First-principles data

orthorhombic Ru₂I₅Cl [Amm2]; HSE06 hybrid DFT; computed minimum direct band gap: 0.80 eV; computed band gap in the presence of spin-orbit coupling: 0.80 eV; computed smallest direct gap including spin–orbit coupling (SOC): 0.84 eV
orthorhombic Y₄PdS₃ [Cmmm]; r2SCAN meta-GGA; mean atoms-in-molecules (AIM) charge on Y: 1.75 e; mean atoms-in-molecules (AIM) charge on Pd: -2.01 e; mean atoms-in-molecules (AIM) charge on S: -1.66 e